Calculated properties

Ge3Mo4Si5 (space group P4mm, no. 99) was studied in HSE06, where its density of states within about 0.4 eV of the Fermi level equals 0.074 states/eV per atom.
Within PBEsol, Mo(Hf) (site 3 of 4) in C2Hf7N5 (space group I4/mmm, no. 139) (7.14% Mo) is found to have a density of states within about 0.4 eV of the Fermi level of 0.287 states/eV per atom.
Within HSE06, a neutral Ti vacancy in MgTi2Pd4Zn (space group R-3m) (32-atom cell) is found to have a density of states within about 0.4 eV of the Fermi level of 0.605 states/eV per atom.
Ca2Pd4AgSb3 (space group P-4m2) was studied in r2SCAN, where its density of states within about 0.4 eV of the Fermi level equals 0.415 states/eV per atom.
Au(Rh) in B2BaRh3 (space group P6/mmm, no. 191) (1 in 18) was studied in HSE06, where its density of states within about 0.4 eV of the Fermi level equals 0.239 states/eV per atom.
Within PBEsol, a neutral Y interstitial in CaY2Cu (space group P4/mmm) (32-atom cell) is found to have a density of states within about 0.4 eV of the Fermi level of 1.252 states/eV per atom.
A neutral Al vacancy in Sr2Au2Al (space group C2/m) (30-atom cell) was studied in vdW-DF-cx, where its density of states within about 0.4 eV of the Fermi level equals 0.603 states/eV per atom.
Within LAK, FeGeHf (space group P4/nmm, no. 129) (remark: doubtful: the average over energy may be far from the value at the Fermi level itself, and can even change the other way) is found to have a density of states within about 0.4 eV of the Fermi level of 0.572 states/eV per atom.
Within HSE06, Vac(Cu) (q = 0) (7-fold site) in Ca3Cu7Ga2 (space group C2/m, no. 12) (36-atom cell) is found to have a density of states within about 0.4 eV of the Fermi level of 0.377 states/eV per atom.
BaScV2O8 (space group P-3m1) was studied in PBEsol, where its density of states within about 0.4 eV of the Fermi level equals 0.643 states/eV per atom, its spin polarisation near the Fermi level equals -28.07 % and its largest spin moment on one atom equals 0.115 μB.
Within TM, Mn(Ru) in L21 GaRu2V (1 in 16) is found to have a density of states within about 0.4 eV of the Fermi level of 0.303 states/eV per atom.
Sn(i) (q = 0) in Sn4Ti6Zr (space group R-3m, no. 166) (33-atom cell) was studied in HSE06, where its density of states within about 0.4 eV of the Fermi level equals 0.639 states/eV per atom.